Computed values

DFT (r2SCAN) gives zinc on the copper site in AgCuO2 in P63/mmc (site fraction 1/8) a density of states within about 0.4 eV of the Fermi energy of 0.281 states/eV per atom, a DOS spin polarization near EF of 28.28 %, a total spin magnetic moment of the cell of 13.95 μB and a largest local spin magnetic moment μ_spin of 0.977 μB.

DFT (PBEsol) gives the (11-20) surface plane of RbAuTe in P63/mmc (4.7 Å thick film) an E_vac − E_CBM of 2.18 eV.

PET-OMAD-S (machine-learned potential) gives Pb2CN2Br2 in C2/m a Debye temperature (elastic) of 171.0 K.

hybrid DFT (HSE06) gives ordered Mg0.8Zn0.2Rh in P4/mmm a density of states within about 0.4 eV of the Fermi energy of 0.365 states/eV per atom.

DFT (PBEsol) predicts that gold on the platinum site (site 2 of 3) in V4MoPt5 in P4/mmm (doped with 10% gold) has a density of states within about 0.4 eV of the Fermi energy of 0.829 states/eV per atom.

HISS gives a neutral tellurium-on-selenium antisite in a sheet of Te2As2Se (supercell of 60 atoms) a theoretical maximum bandgap in the neighbourhood of the Fermi energy of 1.400 eV and a theoretical occupied-unoccupied gap of 1.400 eV.

SCAN+rVV10 predicts that the (10-10) surface of Y3Pd2Ga3Ge in P-62m (6.4 Å film) has a work function of 3.35 eV.

r2SCAN+SOC gives Sn3Ge8Si3 in P1 a density of states within about 0.4 eV of the Fermi energy of 0.056 states/eV per atom.

DFT (PBEsol) gives Sn substituting for Si in BeAg2SiTe4 in I-4 (1 in 4) a ΔE_sub of -0.18 eV.

DFT (r2SCAN) gives YFe4As2 in P42/mnm a density of states within about 0.4 eV of the Fermi energy of 0.471 states/eV per atom, a DOS spin polarization near EF of -57.28 % and a largest local spin magnetic moment μ_spin of 2.811 μB.

DFT (r2SCAN) gives a neutral nickel-on-gallium antisite (next to 3 Ni and 3 Pd) in La2Pd3NiGa2 in P3m1 (32-atom cell, chemical potentials of the pure elements) a formation energy of 1.17 eV.

DFT-LDA predicts that the (001) surface of CrB-type YSi in Cmcm (5.7 Å film) has a density of states within about 0.2 eV of the Fermi energy of 1.171 states/eV per atom.